First-principles data

## Mg₄HfTe₆ (P-31m)
HSE06 results
calculated E_gap: 1.28 eV

## Tl₁₁AgSr₁₂Br₂₄Cl₁₂ (Cm)
HSE06 results
calculated E_gap: 4.62 eV

## Ca₂₇Mn₄SnO₃₂ (Cmmm)
r2SCAN+U results
magnetization M: 0.00 μ_B/atom

## PdAsS (P2₁3)
r2SCAN results
density: 6.58 g/cm3
energy relative to the most stable decomposition products: -52 meV atom⁻¹
cohesive energy Ec: 3.71 eV atom⁻¹
D(EF): 0.48 per eV per atom

## Rb₂Bi₆O₃S₆Cl₂ (P-1)
r2SCAN+rVV10 results
density: 6.02 g/cm3
energy relative to the most stable decomposition products: 53 meV atom⁻¹
cohesive energy Ec: 3.50 eV atom⁻¹

## Sc₃ZrP₄ (P6₃/mmc)
r2SCAN results
ΔEf: -1.63 eV atom⁻¹

## ScCu₃ (Pmmn)
r2SCAN results
V/N: 13.9 Å^3/atom

## NaSnP (P6₃mc)
r2SCAN results
bulk modulus K: 34 GPa

## Zr2Ge3 (Pmmn), (111) surface
r2SCAN results
workfunction: 4.12 eV

## VWHg (Pbcm)
r2SCAN results
maximum local magnetic moment: 1.61 μB
magnetisation μ0M: 0.00 T
magnitude of the spin polarization at the Fermi level: 0.00 %
magnetic energy difference ΔE = E_other − EFM (lowest-energy other order): -107 meV per magnetic atom

## NbRhPd₂ (I4/mmm)
r2SCAN results
V/N: 15.0 Å^3/atom

## LuSiBO₅ (P2₁/c)
r2SCAN results
bulk modulus K: 163 GPa

## pyrite FeS₂ (Pa-3)
r2SCAN results
density: 5.05 g/cm3
energy relative to the most stable decomposition products: 11 meV atom⁻¹
cohesive energy Ec: 4.03 eV atom⁻¹
experimental value: density = 5010 kg/m³ (pyrite), cohesive energy = 1152.1 kJ/mol (standard enthalpy of atomisation at 298 K)

## LiTiW₃Si₈N₁₆ (P6₃/mmc)
r2SCAN results
density: 5.77 g/cm3
energy relative to the most stable decomposition products: 70 meV atom⁻¹
cohesive energy Ec: 6.11 eV atom⁻¹
D(EF): 0.14 per eV per atom

## Cs₂TlInBr₆ (P2₁/c)
r2SCAN+rVV10 results
density: 4.68 g/cm3
energy relative to the most stable decomposition products: 22 meV atom⁻¹
cohesive energy Ec: 2.98 eV atom⁻¹

## Ba32Y15AgO48F16 (Cm)
HSE06 results
calculated energy gap including spin-orbit interaction: 2.54 eV

## Sm₁₈Si₄As₁₇ (P-3m1)
r2SCAN results
bulk modulus K: 79 GPa

## CaSiAs2 (I-42d)
HSE06+D3 results
magnetization M: 0.00 μ_B/atom

## Ta20W4AsS3 (P4mm), (001) surface
r2SCAN results
surface energy γ: 0.12 J/m^2

## YNi₂Zn₃ (P6/mmm)
r2SCAN results
bulk modulus K: 116 GPa

## Sc₇IrMo₈O₃₂ (P2)
r2SCAN+U results
ΔEf: -2.63 eV atom⁻¹

## Hf7B10N2 (P-6m2), (0001) surface
r2SCAN results
surface energy γ: 3.07 J/m^2

## Mg₂Be₆Te₇Se (P-4m2)
r2SCAN+rVV10 results
calculated E_gap: 2.13 eV

## orthorhombic perovskite ScAlO₃, vacancy on the oxygen sublattice (V_O)
r2SCAN, against HSE06's band edges results
depth of the V_O donor level below the conduction band edge: 2.65 eV
distance of the deepest charge transition level from the closer band edge: 3.23 eV
acceptor ionization energy: 5.85 eV